DFT results

compound; space group; functional; result
Co(0001) on Y2O3(110) (bixbyite structure); -; r2SCAN+rVV10 with HSE06 band edges; electron Schottky barrier 2.33 eV
ZnH4C4O4; C2/c; DFT (r2SCAN); r2SCAN-calculated ε_inf 2.64
orthorhombic SrBi2Ta2O9(110)/tetragonal CuGaSe2(101) interface; -; r2SCAN+rVV10; "W_sep 0.701 J m-2; minimum atom–atom distance between film and substrate 1.86 Å; dipole potential step across the interface -0.743 eV"
cubic TiC(100)/cubic ZnSe(110) interface; -; r2SCAN+rVV10; "minimum atom–atom distance between film and substrate 1.98 Å; dipole potential step across the interface -0.401 eV"